Relaxed structures from a DFT study of Al on Si's site next to interstitial Cu in SiO2 (P3221)

They can include metastable forms and reference structures, such as a clean host or a free molecule. Learned potentials proposed many of the starting structures, and made any amorphous part.

A periodic cell (AlCuO96Si47, charge +1, net moment 1 μB), relaxed in HSE06:
145
Lattice="-12.4556 4.3147 0 -2.4911 -12.9442 0 7.4733 4.3147 10.9336" pbc="T T T"
Si -13.616 -6.344 0.008
Si -8.65 -6.314 0.042
Si -11.182 -2.054 0.031
Si -6.229 -2.096 0.044
O -12.279 2.659 0.592
O -4.768 -10.439 0.715
O -12.198 -6.129 0.741
O -2.255 -6.113 0.688
O -7.219 -6.045 0.727
O -9.749 -1.787 0.717
O -4.797 -1.825 0.723
O -7.295 2.505 0.733
O -9.82 1.767 0.949
O -4.787 1.767 1.012
O -2.259 -11.127 1.097
O -4.741 -6.824 1.125
O -2.283 -2.505 1.074
O -9.691 -6.809 1.17
O -12.226 -2.511 1.172
O -7.298 -2.549 1.165
Si -11.225 2.076 1.672
Si -3.68 -10.896 1.814
Si -11.134 -6.605 1.845
Si -6.161 -6.554 1.834
Si -1.212 -6.551 1.834
Si -3.691 -2.267 1.816
Si -6.176 2.024 1.791
Si -8.717 -2.235 1.866
O 0.628 -3.585 2.297
O -11.6 -7.994 2.514
O -6.658 -7.929 2.506
O -1.68 -7.927 2.548
O -4.148 -3.639 2.522
O -6.63 0.656 2.507
O -1.658 0.681 2.52
O -9.299 -3.532 2.637
O -1.138 -5.396 2.949
O 1.457 -1.16 2.855
O -3.539 -1.111 2.927
O -5.991 3.17 2.909
O -3.534 -9.753 2.957
O -11.046 -5.482 3.009
O -6.026 -5.422 2.973
O -8.547 -1.074 2.962
Si -0.182 -4.23 3.54
Si -7.567 -8.66 3.617
Si -2.615 -8.631 3.642
Si -2.615 0.002 3.631
Si -10.07 4.234 3.585
Si -10.12 -4.377 3.721
Si -5.077 -4.313 3.654
Si -7.562 -0.002 3.65
O -8.533 -7.592 4.344
O -1.12 -3.122 4.252
O 1.412 1.032 4.265
O -8.485 1.124 4.333
O -3.573 1.114 4.293
O -3.511 -7.555 4.419
O -5.998 -3.203 4.364
O 0.848 -4.822 4.591
O -11.111 -3.448 4.644
O -4.127 3.627 4.741
O -1.638 -9.353 4.762
O -9.11 -5.077 4.759
O -4.14 -5.016 4.763
O -6.63 -0.694 4.765
O -1.696 -0.638 4.794
O -9.187 3.602 4.772
Al 1.444 -6.138 5.442
Si -1.186 -2.029 5.433
Si 1.22 2.14 5.378
Si -3.684 2.244 5.434
Si -8.637 -6.444 5.458
Si -3.685 -6.364 5.496
Si -6.088 -2.034 5.475
Si -8.658 2.243 5.47
O 0.266 -1.792 6.097
O -4.634 -1.74 6.109
O -2.247 2.47 6.136
O 2.7 2.51 6.091
Cu 0.32 -8.517 6.166
O -7.25 -6.173 6.204
O -2.28 -6.08 6.242
O -9.488 -1.659 6.153
O -7.247 2.54 6.185
O 0.226 1.713 6.547
O -4.747 -6.833 6.605
O -2.19 -2.515 6.602
O 2.734 -2.546 6.586
O -4.751 1.795 6.553
O -7.263 6.041 6.553
O 0.224 -6.729 6.651
O -7.062 -2.505 6.67
Si 1.296 -2.26 7.245
Si -6.162 -6.575 7.325
Si -8.525 -2.209 7.286
Si -3.63 -2.233 7.271
Si -1.198 2.035 7.27
Si 3.806 2.024 7.268
Si -6.164 2.058 7.28
Si -1.226 -6.472 7.376
O -9.099 -3.597 7.913
O -4.167 -3.593 7.947
O -1.55 -7.95 7.985
O 0.777 -3.608 7.964
O -6.639 0.7 7.998
O -1.667 0.72 8.051
O 3.244 0.775 8.052
O 3.848 3.414 8.119
O -4.118 5.009 8.052
O -0.995 3.253 8.303
O -6.042 -5.382 8.399
O -3.516 -1.098 8.415
O 1.422 -1.089 8.355
O -6.019 3.219 8.387
O 4.028 -5.474 8.509
O -1.1 -5.36 8.506
Si 2.364 -8.546 8.996
Si -5.09 -4.273 9.082
Si -0.113 -4.245 9.147
Si -7.534 0.009 9.149
Si -2.624 0.019 9.149
Si 2.319 -0.015 9.139
Si -5.097 4.308 9.123
Si -0.075 4.309 9.084
O 1.443 -7.441 9.708
O -0.982 5.467 9.721
O -6.011 -3.169 9.808
O 3.934 -3.224 9.822
O -1.036 -3.136 9.842
O -3.584 1.113 9.836
O -6.07 5.407 9.785
O 1.365 1.053 9.865
O 5.646 3.562 10.098
O -4.131 -4.974 10.177
O 0.842 -4.944 10.238
O 3.294 -0.709 10.207
O 0.787 3.576 10.226
O -6.572 -0.625 10.281
O -1.698 -0.641 10.293
O -4.198 3.623 10.267
Si 1.3 -6.343 10.896
Si 3.793 -2.064 10.929
Si 6.229 2.272 10.869
Si -1.199 6.587 10.871

A periodic cell (AlCuO96Si47), relaxed in HSE06:
145
Lattice="-12.4556 4.3147 0 -2.4911 -12.9442 0 7.4733 4.3147 10.9336" pbc="T T T"
Si -6.173 -10.683 0.028
Si -8.608 -6.384 0.031
Si -11.16 -2.105 0.008
O -4.763 -10.388 0.733
O -7.152 -6.095 0.662
O -2.243 -6.105 0.662
O -11.975 -5.938 0.745
O -9.744 -1.817 0.719
O -4.775 -1.801 0.708
O -12.299 2.445 0.679
O -7.254 2.479 0.729
O -2.26 -11.093 1.096
O -12.223 -2.554 1.13
O -2.331 -2.613 1.096
O -7.254 -2.535 1.101
O -9.774 1.804 1.05
O -4.754 1.819 1.143
O -9.577 -6.859 1.226
O -4.699 -6.828 1.155
Si -3.664 -10.85 1.829
Si -6.142 -6.574 1.825
Si -1.2 -6.579 1.799
Si -8.666 -2.268 1.828
Si -3.73 -2.278 1.834
Si -11.173 2.046 1.794
Si -11.039 -6.551 1.86
Si -6.178 2.063 1.852
O -11.627 -7.933 2.476
O -6.658 -7.94 2.505
O -1.705 -7.924 2.523
O 0.835 -3.623 2.529
O -1.659 0.697 2.487
O -9.127 -3.627 2.556
O -4.223 -3.611 2.575
O -6.63 0.696 2.572
O 1.39 -1.053 2.839
O -1.058 -5.407 2.905
O -8.523 -1.095 2.924
O -3.52 -1.103 2.91
O -3.562 -9.728 2.981
O -6.053 -5.437 2.969
O -6.059 3.237 2.95
O -10.892 -5.511 3.095
Si -7.587 -8.613 3.64
Si -0.111 -4.329 3.634
Si -2.582 0.004 3.61
Si -10.108 4.345 3.568
Si -2.617 -8.614 3.657
Si -10.01 -4.325 3.711
Si -5.142 -4.325 3.691
Si -7.595 -0.003 3.657
O -1.034 -3.214 4.337
O -8.548 1.1 4.341
O -3.521 1.105 4.309
O 1.411 1.135 4.277
O -8.492 -7.496 4.366
O -3.559 -7.516 4.361
O -10.978 -3.232 4.392
O -6.088 -3.238 4.407
O 0.818 -5.033 4.746
O -1.639 -0.688 4.72
O -9.228 3.615 4.702
O -4.152 3.621 4.742
O -1.669 -9.297 4.771
O -4.192 -5.008 4.801
O -9.036 -4.946 4.84
O -6.685 -0.71 4.783
Si -1.165 -2.046 5.443
Si -3.692 2.243 5.437
Si -8.688 2.287 5.426
Si 1.284 2.253 5.432
Si -8.622 -6.356 5.498
Si -3.678 -6.371 5.486
Si 1.315 -6.375 5.483
Si -6.196 -2.061 5.508
O -7.254 2.63 6.076
O -7.207 -6.136 6.231
O -2.241 -6.104 6.16
O -9.732 -1.773 6.21
O -4.756 -1.794 6.178
O 0.251 -1.784 6.161
O -2.3 2.489 6.205
O 2.706 2.473 6.156
O -2.246 -2.497 6.545
O -4.806 1.748 6.49
O 0.205 1.772 6.532
O -4.713 -6.858 6.624
O 0.245 -6.834 6.599
O -7.248 -2.499 6.649
O 2.737 -2.496 6.576
O -7.235 6.13 6.585
Si -6.224 2.061 7.183
Si -6.132 -6.594 7.335
Si -1.186 -6.566 7.288
Si -3.662 -2.26 7.268
Si -8.676 -2.227 7.341
Si 1.313 -2.247 7.286
Si -1.195 2.03 7.286
Si 3.781 2.035 7.268
O -6.834 0.722 7.813
O -4.11 -3.653 7.939
O -1.667 -7.932 7.992
O 3.286 -7.926 8.034
O 0.816 -3.612 7.983
O -1.647 0.668 8.015
O 3.328 0.677 8.004
O -4.135 4.99 8.04
O -6.016 3.163 8.342
O -5.991 -5.432 8.444
O -1.061 -5.405 8.397
O -3.523 -1.129 8.407
O 1.442 -1.098 8.41
O -1.034 3.198 8.388
O 3.879 3.207 8.385
O 3.887 -5.415 8.481
Si 2.319 -8.648 9.094
Si -5.031 -4.298 9.093
Si -0.109 -4.314 9.103
Si -2.586 -0.035 9.129
Si 2.366 0.012 9.119
Si -7.635 0.092 9.075
Si -5.096 4.24 9.089
Si -0.118 4.313 9.098
O 3.843 -3.104 9.729
O -5.954 -3.186 9.788
O -1.034 -3.227 9.842
O -3.53 1.072 9.816
O 1.417 1.139 9.773
O -6.097 5.303 9.789
O -1.064 5.414 9.793
O 1.437 -7.585 9.899
O -4.089 -4.994 10.204
O 0.832 -5.039 10.192
O -6.615 -0.42 10.166
O 5.781 3.513 10.181
O -4.189 3.568 10.234
O 0.805 3.639 10.236
O -1.659 -0.723 10.253
O 3.269 -0.63 10.291
Cu 4.851 -8.289 10.661
Si 3.783 -2.026 10.923
Al -6.011 -1.82 10.925
Si 6.21 2.104 10.916
Si 1.278 2.262 10.921
Si -1.182 6.57 10.911

A periodic cell (AlCuO96Si47, charge +1, net moment 1 μB), relaxed in DD-r2SCAN (41.7% exact exchange):
145
Lattice="-12.2604 4.2471 0 -2.4521 -12.7414 0 7.3562 4.2471 10.7833" pbc="T T T"
Si -3.612 -6.267 0.017
Si -13.386 -6.228 0.017
Si -10.996 -1.998 0.042
Si -6.12 -2.041 0.05
Si -8.496 -6.187 0.056
O -12.047 2.6 0.556
O -4.639 -10.268 0.686
O -11.954 -6.032 0.698
O -2.174 -6.023 0.662
O -7.053 -5.945 0.693
O -9.551 -1.754 0.678
O -4.675 -1.803 0.679
O -7.133 2.456 0.691
O -9.623 1.712 0.977
O -4.659 1.734 1.05
O -2.17 -10.96 1.134
O -2.204 -2.482 1.102
O -9.486 -6.703 1.203
O -4.618 -6.736 1.171
O -11.986 -2.467 1.208
O -7.139 -2.509 1.192
Si -11.039 2.003 1.655
Si -3.602 -10.751 1.806
Si -10.943 -6.528 1.828
Si -6.053 -6.482 1.824
Si -1.179 -6.475 1.827
Si -3.623 -2.263 1.8
Si -8.571 -2.227 1.848
Si -6.066 1.958 1.776
O 0.591 -3.579 2.244
O -11.436 -7.919 2.441
O -6.585 -7.855 2.441
O -6.55 0.589 2.44
O -1.661 -7.853 2.494
O -4.114 -3.63 2.462
O -1.651 0.623 2.457
O -9.175 -3.53 2.559
O 1.413 -1.197 2.855
O -3.508 -1.139 2.93
O -5.929 3.067 2.921
O -3.487 -9.649 2.975
O -10.897 -5.445 3.014
O -5.96 -5.388 2.988
O -1.146 -5.355 2.964
O -8.441 -1.108 2.975
Si -0.211 -4.167 3.506
Si -9.935 4.156 3.534
Si -7.481 -8.535 3.576
Si -2.581 -8.507 3.615
Si -5.029 -4.252 3.618
Si -7.469 -0.01 3.61
Si -2.599 -0.005 3.589
Si -9.99 -4.31 3.678
O -1.136 -3.037 4.171
O 1.36 1.039 4.161
O -8.376 1.142 4.237
O -3.541 1.128 4.204
O -8.431 -7.443 4.257
O -3.462 -7.404 4.343
O -5.932 -3.118 4.283
O 1.295 -7.618 4.57
O 0.81 -4.7 4.579
O -8.989 -4.964 4.74
O -4.1 -4.9 4.748
O -6.541 -0.641 4.747
O -9.063 3.584 4.746
O -4.088 3.603 4.721
O -1.612 -9.182 4.751
O -1.691 -0.593 4.772
Si 1.216 2.1 5.31
Si -8.483 -6.327 5.388
Si -3.604 -6.243 5.437
Al 1.429 -6.021 5.383
Si -5.981 -1.982 5.413
Si -1.161 -1.98 5.369
Si -8.51 2.225 5.397
Si -3.613 2.223 5.366
O 0.299 -1.765 5.992
O -4.522 -1.716 6.011
O -9.297 -1.631 6.047
O -2.165 2.426 6.02
O 2.7 2.435 5.985
Cu 0.345 -8.398 6.133
O -7.074 -6.084 6.075
O -2.189 -5.965 6.135
O -7.088 2.495 6.069
O 2.732 -2.512 6.53
O 0.264 1.657 6.491
O -4.629 1.753 6.508
O -7.091 5.944 6.517
O -4.613 -6.734 6.57
O 0.269 -6.615 6.624
O -6.911 -2.466 6.622
O -2.117 -2.48 6.556
Si -6.047 -6.503 7.229
Si 1.286 -2.252 7.152
Si -8.38 -2.193 7.196
Si -3.564 -2.227 7.188
Si -6.055 1.991 7.186
Si -1.166 1.968 7.173
Si 3.763 1.955 7.176
Si -1.187 -6.372 7.294
O -1.535 -7.855 7.847
O -8.975 -3.577 7.777
O -4.121 -3.587 7.815
O 0.745 -3.598 7.831
O -6.562 0.636 7.856
O -1.673 0.659 7.911
O 3.196 0.713 7.94
O -4.081 4.879 7.903
O 3.752 3.346 8.014
O -0.989 3.154 8.227
O -5.976 -5.343 8.327
O 1.38 -1.117 8.285
O -5.952 3.112 8.32
O 3.932 -5.427 8.437
O -3.489 -1.131 8.357
O -1.115 -5.304 8.453
Si 2.301 -8.409 8.877
Si -5.039 -4.214 8.967
Si -0.133 -4.174 9.038
Si -7.446 0.003 9.033
Si -2.613 0.014 9.039
Si 2.257 -0.022 9.033
Si -5.046 4.231 9.001
Si -0.09 4.242 8.959
O -0.99 5.412 9.55
O 1.403 -7.282 9.554
O -5.943 -3.087 9.647
O -6.007 5.351 9.613
O 3.849 -3.138 9.665
O -1.036 -3.037 9.682
O -3.557 1.132 9.679
O 1.313 1.075 9.697
O 5.525 3.532 10.002
O -4.096 -4.868 10.087
O 0.813 -4.824 10.149
O 3.206 -0.667 10.137
O 0.762 3.565 10.127
O -6.493 -0.584 10.181
O -1.691 -0.585 10.204
O -4.155 3.607 10.169
Si 6.138 2.245 10.725
Si -1.168 6.492 10.727
Si 1.3 -6.22 10.762

A periodic cell (AlCuO96Si47), relaxed in DD-r2SCAN (41.7% exact exchange):
145
Lattice="-12.2604 4.2471 0 -2.4521 -12.7414 0 7.3562 4.2471 10.7833" pbc="T T T"
Si -6.057 -10.487 0.032
Si -8.463 -6.262 0.033
Si -10.972 -2.052 0.008
O -7.001 -6.001 0.629
O -2.169 -5.997 0.626
O -12.072 2.407 0.633
O -4.631 -10.22 0.688
O -11.736 -5.833 0.702
O -9.543 -1.792 0.672
O -4.644 -1.772 0.655
O -7.087 2.446 0.678
O -2.168 -10.91 1.132
O -2.247 -2.605 1.133
O -11.991 -2.514 1.147
O -7.086 -2.49 1.128
O -9.575 1.782 1.069
O -9.386 -6.757 1.241
O -4.585 -6.718 1.175
O -4.626 1.793 1.171
Si -3.586 -10.69 1.812
Si -10.854 -6.466 1.834
Si -6.036 -6.496 1.806
Si -1.172 -6.497 1.776
Si -8.515 -2.258 1.804
Si -3.662 -2.272 1.811
Si -10.986 1.991 1.768
Si -6.065 2.009 1.826
O -6.57 -7.862 2.44
O -11.47 -7.84 2.403
O -1.645 0.649 2.411
O -1.705 -7.841 2.452
O -9 -3.618 2.484
O -4.199 -3.596 2.504
O -11.458 0.636 2.455
O -6.55 0.642 2.493
O 1.343 -1.072 2.835
O -1.062 -5.366 2.911
O -8.418 -1.121 2.926
O -3.484 -1.125 2.905
O -5.989 3.147 2.949
O -3.537 -9.608 2.988
O -5.991 -5.398 2.975
O -10.747 -5.458 3.084
Si -9.975 4.281 3.518
Si -7.493 -8.48 3.594
Si -2.602 -8.475 3.613
Si -5.099 -4.259 3.648
Si -0.13 -4.263 3.588
Si -7.503 -0.003 3.606
Si -2.562 0.007 3.554
Si -9.879 -4.259 3.659
O -1.036 -3.121 4.237
O -8.441 1.125 4.238
O -3.487 1.13 4.203
O 1.362 1.156 4.186
O -3.524 -7.352 4.274
O -8.381 -7.339 4.273
O -10.828 -3.139 4.292
O -6.028 -3.148 4.319
O -1.661 -9.109 4.743
O 0.792 -4.909 4.724
O -1.631 -0.63 4.689
O -9.098 3.605 4.672
O -4.111 3.603 4.721
O -4.15 -4.884 4.775
O -8.921 -4.831 4.809
O -6.602 -0.652 4.755
Si -8.538 2.275 5.349
Si 1.313 -6.254 5.412
Si -8.469 -6.233 5.425
Si -3.605 -6.24 5.418
Si -6.087 -2 5.437
Si -1.129 -1.987 5.365
Si -3.618 2.225 5.361
Si 1.281 2.241 5.359
O -2.156 -5.996 6.044
O 0.298 -1.75 6.038
O 2.72 2.437 6.028
O -7.092 2.579 5.96
O -7.041 -6.03 6.106
O -9.529 -1.754 6.101
O -4.631 -1.758 6.05
O -2.211 2.448 6.08
O -4.681 1.704 6.437
O 0.288 -6.73 6.546
O -2.158 -2.456 6.491
O 2.741 -2.455 6.519
O 0.258 1.746 6.487
O -7.069 6.031 6.539
O -4.587 -6.742 6.578
O -7.081 -2.452 6.607
Si -6.11 1.995 7.085
Si -6.021 -6.504 7.239
Si -1.152 -6.484 7.19
Si -3.588 -2.244 7.163
Si 1.308 -2.231 7.185
Si -1.159 1.975 7.188
Si 3.739 1.985 7.168
Si -8.52 -2.214 7.256
O -6.745 0.666 7.679
O -1.663 -7.85 7.841
O -4.064 -3.636 7.783
O 0.783 -3.594 7.837
O 3.239 -7.842 7.915
O -1.64 0.613 7.87
O 3.255 0.631 7.861
O -4.092 4.878 7.891
O -1.062 -5.363 8.327
O -3.488 -1.154 8.329
O 1.395 -1.117 8.331
O -5.94 3.065 8.262
O -1.045 3.108 8.315
O 3.794 3.13 8.296
O -5.923 -5.374 8.37
O 3.802 -5.359 8.408
Si 2.262 -8.516 8.981
Si -4.971 -4.219 8.963
Si -0.13 -4.243 8.981
Si -2.569 -0.036 9.006
Si 2.303 0.015 8.995
Si -7.542 0.096 8.957
Si -5.039 4.169 8.963
Si -0.141 4.246 8.972
O -5.876 -3.087 9.616
O 3.757 -3.012 9.567
O -3.499 1.093 9.643
O 1.369 1.159 9.606
O -6.032 5.245 9.618
O -1.069 5.372 9.621
O 1.393 -7.418 9.726
O -1.044 -3.132 9.668
O -4.041 -4.868 10.094
O 0.801 -4.907 10.1
O -6.535 -0.362 10.067
O 5.647 3.478 10.097
O -4.14 3.555 10.129
O 0.774 3.624 10.131
O -1.649 -0.666 10.153
O 3.198 -0.578 10.184
Cu -7.413 -3.964 10.593
Si 3.733 -1.967 10.777
Al -5.901 -1.759 10.777
Si 6.109 2.072 10.77
Si 1.275 2.251 10.771
Si -1.145 6.496 10.757

A periodic cell (AlCuO96Si47, charge +1, net moment 1 μB), relaxed in r2SCAN:
145
Lattice="-12.2978 4.2601 0 -2.4596 -12.7802 0 7.3787 4.2601 10.8319" pbc="T T T"
Si -3.616 -6.273 0.016
Si -13.422 -6.24 0.016
Si -11.022 -1.988 0.038
Si -6.13 -2.037 0.046
Si -8.519 -6.202 0.051
O -12.047 2.611 0.547
O -4.623 -10.288 0.65
O -2.154 -6.022 0.642
O -11.963 -6.04 0.676
O -7.051 -5.962 0.672
O -4.659 -1.799 0.656
O -9.552 -1.744 0.658
O -7.117 2.475 0.669
O -9.614 1.705 1.028
O -2.18 -2.498 1.13
O -4.638 1.73 1.091
O -2.149 -11.008 1.162
O -4.604 -6.765 1.196
O -9.491 -6.744 1.224
O -11.996 -2.479 1.231
O -7.132 -2.532 1.214
Si -11.061 1.994 1.678
Si -3.611 -10.793 1.804
Si -10.972 -6.565 1.831
Si -6.065 -6.514 1.83
Si -1.175 -6.501 1.834
Si -3.626 -2.279 1.807
Si -6.076 1.956 1.79
Si -8.588 -2.242 1.851
O 0.591 -3.623 2.242
O -11.483 -7.974 2.427
O -6.605 -7.91 2.43
O -6.576 0.565 2.434
O -1.668 0.6 2.44
O -1.672 -7.903 2.474
O -4.131 -3.668 2.451
O -9.208 -3.568 2.54
O 1.392 -1.224 2.907
O -3.534 -9.688 2.994
O -10.948 -5.486 3.045
O -6.002 -5.422 3.019
O -1.165 -5.392 3.004
O -3.545 -1.157 2.966
O -8.487 -1.131 3.012
O -5.971 3.062 2.963
Si -0.225 -4.178 3.529
Si -7.513 -8.559 3.596
Si -2.61 -8.532 3.618
Si -5.059 -4.264 3.632
Si -7.504 -0.01 3.63
Si -2.621 -0.002 3.604
Si -9.978 4.169 3.558
Si -10.032 -4.328 3.688
O -1.17 -3.029 4.169
O 1.341 1.056 4.168
O -8.427 1.161 4.237
O -3.574 1.151 4.205
O -8.474 -7.439 4.252
O -3.509 -7.405 4.322
O -5.978 -3.109 4.276
O 1.27 -7.608 4.553
O 0.805 -4.673 4.634
O -1.64 -9.192 4.78
O -9.026 -4.945 4.789
O -4.12 -4.884 4.792
O -6.564 -0.615 4.795
O -1.699 -0.565 4.81
O -9.086 3.626 4.79
O -4.106 3.644 4.77
Si 1.224 2.123 5.337
Si -8.498 -6.33 5.414
Al 1.443 -6.019 5.409
Si -6 -1.983 5.439
Si -1.162 -1.974 5.392
Si -8.527 2.244 5.423
Si -3.615 2.242 5.395
Si -3.61 -6.254 5.451
O 0.323 -1.76 5.997
O -4.518 -1.72 6.022
O -2.14 2.445 6.025
O 2.742 2.447 5.987
O -7.061 -6.081 6.074
O -2.159 -5.987 6.115
O -9.296 -1.623 6.054
O -7.077 2.511 6.073
Cu 0.391 -8.421 6.156
O -4.593 -6.765 6.621
O -2.1 -2.492 6.606
O 2.767 -2.521 6.584
O 0.299 1.66 6.554
O -4.61 1.751 6.568
O -7.077 5.953 6.572
O 0.31 -6.64 6.684
O -6.913 -2.494 6.671
Si 1.293 -2.268 7.184
Si -8.404 -2.213 7.229
Si -3.571 -2.245 7.224
Si 3.786 1.945 7.211
Si -6.066 1.988 7.221
Si -1.163 1.963 7.21
Si -6.055 -6.532 7.257
Si -1.19 -6.411 7.317
O -9.019 -3.615 7.79
O -4.128 -3.631 7.837
O 0.747 -3.642 7.84
O -1.558 -7.9 7.871
O -6.585 0.608 7.87
O -1.681 0.624 7.921
O 3.202 0.664 7.931
O -4.102 4.865 7.905
O 3.746 3.311 8.11
O -1.025 3.141 8.301
O -6.01 -5.381 8.387
O -3.528 -1.152 8.419
O 1.351 -1.144 8.35
O -5.997 3.106 8.384
O 3.923 -5.463 8.495
O -1.144 -5.333 8.49
Si 2.299 -8.438 8.93
Si -5.063 -4.231 9.012
Si -5.074 4.249 9.038
Si -0.111 4.254 9.01
Si -0.149 -4.189 9.069
Si -7.481 0.002 9.072
Si -2.633 0.013 9.078
Si 2.251 -0.025 9.067
O 1.376 -7.294 9.581
O -6.042 5.396 9.63
O -1.026 5.442 9.581
O -5.984 -3.082 9.668
O 3.841 -3.129 9.685
O -1.065 -3.029 9.693
O 1.301 1.105 9.706
O -3.586 1.157 9.698
O 5.56 3.591 10.09
O -4.116 -4.858 10.166
O 0.798 -4.819 10.212
O -6.52 -0.561 10.247
O 3.211 -0.638 10.202
O 0.757 3.609 10.203
O -4.169 3.653 10.231
O -1.704 -0.562 10.272
Si 1.306 -6.231 10.809
Si 6.172 2.267 10.78
Si -1.164 6.52 10.787

A periodic cell (AlCuO96Si47), relaxed in r2SCAN:
145
Lattice="-12.2978 4.2601 0 -2.4596 -12.7802 0 7.3787 4.2601 10.8319" pbc="T T T"
Si -6.077 -10.505 0.034
Si -8.485 -6.268 0.033
Al -13.288 -6.019 0.007
Si -10.997 -2.036 0.007
O -6.997 -6.015 0.608
O -2.152 -6.006 0.607
O -4.63 -1.765 0.639
O -12.063 2.42 0.617
O -4.621 -10.243 0.662
O -11.744 -5.843 0.694
O -9.542 -1.778 0.653
O -7.071 2.465 0.656
O -2.154 -10.985 1.14
O -9.562 1.768 1.117
O -4.575 -6.754 1.2
O -2.218 -2.6 1.162
O -11.999 -2.523 1.173
O -7.079 -2.509 1.161
O -4.609 1.785 1.207
O -9.388 -6.785 1.269
Si -3.592 -10.753 1.81
Si -10.878 -6.496 1.848
Si -6.05 -6.529 1.813
Si -1.17 -6.526 1.782
Si -8.535 -2.273 1.815
Si -3.663 -2.287 1.822
Si -11.006 1.986 1.785
Si -6.075 2.003 1.838
O -11.5 -7.893 2.4
O -6.594 -7.915 2.434
O -1.704 -7.9 2.434
O -1.675 0.616 2.4
O -9.038 -3.656 2.471
O -4.204 -3.645 2.482
O -11.495 0.607 2.452
O -6.577 0.614 2.483
O -1.095 -5.401 2.947
O 1.337 -1.101 2.888
O -3.556 -9.671 3.009
O -6.03 -5.432 3.005
O -3.53 -1.153 2.958
O -8.466 -1.145 2.97
O -6.03 3.138 2.988
O -10.804 -5.493 3.124
Si -10.007 4.292 3.544
Si -7.529 -8.506 3.615
Si -2.617 -8.511 3.618
Si -0.151 -4.273 3.605
Si -7.537 -0.004 3.627
Si -2.594 0.005 3.578
Si -9.925 -4.269 3.676
Si -5.116 -4.276 3.657
O -1.074 -3.108 4.229
O -8.484 1.146 4.243
O -3.533 1.15 4.21
O 1.353 1.175 4.19
O -3.555 -7.366 4.256
O -8.434 -7.345 4.274
O -10.887 -3.128 4.29
O -6.054 -3.139 4.309
O -1.648 -0.599 4.74
O -9.116 3.649 4.729
O -1.668 -9.113 4.783
O -4.159 -4.88 4.811
O 0.772 -4.892 4.777
O -6.62 -0.627 4.801
O -4.129 3.644 4.771
O -8.956 -4.816 4.851
Si -3.606 -6.261 5.431
Si 1.317 -6.258 5.438
Si -1.13 -1.982 5.389
Si -3.623 2.245 5.394
Si -8.553 2.291 5.383
Si 1.296 2.259 5.386
Si -8.491 -6.239 5.45
Si -6.096 -2.002 5.46
O -2.134 -6.018 6.043
O 0.327 -1.749 6.036
O 2.759 2.463 6.035
O -7.083 2.59 5.979
O -7.034 -6.034 6.105
O -4.622 -1.76 6.068
O -9.533 -1.731 6.097
O -2.182 2.468 6.079
O -2.135 -2.473 6.55
O -4.659 1.71 6.511
O 0.294 1.744 6.545
O -4.574 -6.788 6.614
O 0.32 -6.762 6.607
O -7.083 -2.484 6.646
O 2.776 -2.473 6.575
O -7.062 6.045 6.599
Si -6.119 1.993 7.134
Si -1.15 -6.517 7.223
Si -3.589 -2.261 7.206
Si 1.314 -2.249 7.217
Si -1.153 1.972 7.221
Si 3.756 1.978 7.204
Si -6.03 -6.541 7.26
Si -8.545 -2.228 7.276
O -6.759 0.637 7.705
O -4.067 -3.677 7.813
O -1.67 -7.904 7.86
O 3.213 -7.891 7.9
O 0.778 -3.632 7.852
O -1.649 0.588 7.881
O 3.257 0.599 7.869
O -4.114 4.861 7.894
O -5.99 3.062 8.34
O -5.947 -5.415 8.418
O -1.094 -5.395 8.384
O -3.521 -1.172 8.396
O 1.367 -1.136 8.388
O -1.073 3.101 8.377
O 3.776 3.11 8.371
O 3.803 -5.4 8.464
Si 2.238 -8.532 9.012
Si -0.151 -4.253 9.022
Si -4.99 -4.243 9.007
Si -2.586 -0.03 9.05
Si 2.296 0.01 9.034
Si -7.57 0.088 9.003
Si -5.07 4.193 9.007
Si -0.153 4.258 9.018
O -5.907 -3.076 9.633
O 3.747 -3.018 9.594
O 1.355 1.176 9.632
O -6.067 5.305 9.637
O -1.093 5.405 9.647
O 1.355 -7.414 9.739
O -1.08 -3.117 9.686
O -3.528 1.125 9.663
O -6.557 -0.345 10.14
O -4.062 -4.859 10.177
O 0.786 -4.888 10.175
O -1.654 -0.631 10.224
O 3.203 -0.563 10.244
O 5.658 3.539 10.166
O -4.157 3.607 10.2
O 0.772 3.66 10.203
Cu -7.531 -3.857 10.42
Si 3.749 -1.971 10.824
Si 6.154 2.109 10.827
Si 1.287 2.266 10.824
Si -1.139 6.52 10.816
